{"formula": "Ca₂CoPt₃Si₄", "sg": "P4̄m2", "case": "neutral Co on the Pt site (Co_Pt) (5-fold site), 30-atom simulation cell, with respect to the elemental phases", "xc": "HSE06", "remark": "doubtful: it includes the strain energy of another functional's geometry", "formation energy [eV]": 1.6}